Simulation summary

DFT-r2SCAN predicts that monoclinic ordered Hg0.5Zn0.5Se0.5Te0.5 in Cc has a mean electron mass of 0.04 m_e.
HSE06+D3(BJ) predicts that triclinic C4H8N10O8 in P-1 (remark: doubtful) has a mean electron mass of 4.26 m_e.